First-principles data

crystal, symmetry, case, theory, remark, result
tetragonal SrMoF₆ (strontium molybdenum fluoride), I4/m, "(110) surface plane, 13.0 Å slab", r²SCAN, -, E_vac − E_VBM 5.26 eV
orthorhombic Mg₂Cd₄Y₃Ag₃ intermetallic, Imm2, -, OFR2, -, D(E) averaged from about 0.4 eV below to about 0.4 eV above EF 0.419 states/eV per atom; mixing energy relative to Mg₂YAg and Cd₂YAg in the F4̄3m structure 13.34 meV atom⁻¹
triclinic Ta₂In₂CO₇, P1, pair in the far arrangement, r2SCAN+D3(BJ), doubtful: it includes the strain energy of another functional's geometry, E(pair) − E(isolated defects) -0.493 eV
tetragonal silver orthosilicate(001), P4₂/n, 7.0 Å slab, HSE06, -, calculated band gap 1.40 eV
cubic Ba₂TiPbO₆ (barium titanium lead oxide), Fm3̄m, "nitrogen on the oxygen site, substitution level 1/18", optPBE-vdW, -, total spin moment per cell 1.003 Bohr magnetons; maximum local spin moment 0.541 Bohr magnetons
Ti6V2CN3, Cm, -, r²SCAN, -, a-axis length 9.679 angstrom; lattice constant b 4.043 angstrom; unit-cell edge length c 8.377 angstrom
cubic ZrCoNiZn intermetallic, F4̄3m, "neutral vacant zirconium site, 32-atom host supercell", PBEsol, -, D(E) averaged from about 0.4 eV below to about 0.4 eV above EF 0.752 states/eV per atom
triclinic In₃Ga₃AlAs₇ (indium gallium aluminum arsenide), P1, "neutral antisite arsenic on the indium sublattice (site 2 of 3), 28-atom host supercell", HSE06, -, average outward breathing displacement of the defect's nearest neighbours -0.003 angstrom; maximum host-atom displacement Δr_max 0.101 angstrom
cubic manganese aluminum, Pm3̄m, "hafnium on the manganese site, substitution level 1/16", r²SCAN, -, a-axis length 3.061 angstrom; mean dopant-site bond length (CN = 8) 2.751 angstrom; ΔV_atom/V_atom 3.026 %
rhombohedral Sn₃Ge₂SiN₈, R3m, "oxygen on the nitrogen site (site 1 of 4), substitution level 1/32", r2SCAN+D3(BJ), -, substitutional energy -1.74 eV
orthorhombic Cs₂Pd₃S₄ (cesium palladium sulfide), Fmmm, -, r2SCAN+rVV10+SOC, doubtful: it includes the strain energy of another functional's geometry, ΔEf -0.95 eV atom⁻¹
Gd2Zr2O7, Fd-3m, "Cl substituting for O (next to 4 Gd), 1 in 28", HSE06, doubtful, total spin moment per cell 55.5 Bohr magnetons; maximum local spin moment 6.848 Bohr magnetons
CuAu₅Sn₄ intermetallic, -, "slab model of the (110) surface, t ≈ 12 Å, outermost Sn atoms replaced with Ag", r²SCAN, -, D(E) averaged from about 0.2 eV below to about 0.2 eV above EF 0.393 states/eV per atom
tetragonal VNi₁₄Ge (vanadium nickel germanide), P4/mmm, "neutral oxygen at an interstitial site, 32-atom supercell, referenced to the pure elements", r²SCAN, -, E_f 0.19 eV
orthorhombic Nb₃Ag₂Se₆Te(010), Amm2, 5.1 Å slab, optB88-vdW, doubtful: it includes the strain energy of another functional's geometry, surface energy 0.99 J/m²
monoclinic Cr₃Mn₃O₈ (chromium manganese oxide), C2/m, "tungsten on the chromium site (site 1 of 2), substitution level 1/6", PBEsol, "not the ground state; doubtful: the moment doesn't fit the electron count, so bands are partly filled on this k-mesh", total spin moment per cell 40.12 Bohr magnetons; maximum local spin moment 3.935 Bohr magnetons
monoclinic PtS₂Cl₂, C2/m, -, SevenNet-l3i5+D3(BJ) (machine-learned potential), doubtful: it relaxed to a cell whose proportions differ from the given one's by over 8%; without LO-TO splitting, highest-frequency Γ mode without LO–TO splitting 461 cm⁻¹
monoclinic InGa₂P₃ (indium gallium phosphide), Pm, "tellurium on the phosphorus site (site 6 of 6), substitution level 1/12", MACE-MPA-0 (machine-learned potential), -, substitutional energy 0.33 eV
trigonal Ba₅V₅O₁₄ (barium vanadium oxide), P3̄m1, "carbon on the oxygen site (2-fold site), substitution level 1/14", r²SCAN, -, total spin moment per cell 5 Bohr magnetons; maximum local spin moment 1.700 Bohr magnetons
hexagonal CaNi₂Ga intermetallic, P6₃/mmc, "(101̄0) surface plane, 3.5 Å slab", r²SCAN, doubtful, D(E) averaged from about 0.2 eV below to about 0.2 eV above EF 0.838 states/eV per atom
hexagonal Y₂NiGe₃ (yttrium nickel germanide), P6/mmm, -, LDA, -, D(E) averaged from about 0.4 eV below to about 0.4 eV above EF 0.387 states/eV per atom
Mn2CoAl, F-43m, "In substituting for Co, 1 in 8", AM05, doubtful, calculated electronic gap between occupied and empty levels 0.000 eV
Ca2VO4, -, "(010) film, about 14 Å thick (on the ordered crystal's own axes), with Sr for the outermost Ca", r²SCAN, -, net spin moment 0.14 μ_B/atom
tetragonal NiCoY₂B₂N₂, P4̄m2, -, LDA, -, D(E) averaged from about 0.4 eV below to about 0.4 eV above EF 0.315 states/eV per atom